crystal; space group; system; functional; result
Ti2SnSSe5; P3m1; -; DFT (LDA); calculated band gap 0.0 eV
AgCuSb; F-43m; ε_biax = -4.5% in the (001) plane; DFT (r2SCAN); volume 19 Å³/atom
ScAgO2; P63/mmc; -; vdW-DF-cx; volume 14 Å³/atom
TiNbF6; Fm-3m; -; SevenNet-l3i5 (machine-learned potential); bulk modulus 103 GPa
ScTaIr2; Pm; -; r2SCAN+SOC; volume 16 Å³/atom
HfFe3Al2; Cmmm; -; optB86b-vdW+SOC; calculated band gap 0.0 eV
magnesium silicon nitride (MgSiN2); Cm; -; DFT (r2SCAN); mean distance from the Si site to its 4 nearest neighbours 1.773 Å
Sr2CaAl; P4mm; -; hybrid DFT (HSE06); calculated band gap 0.0 eV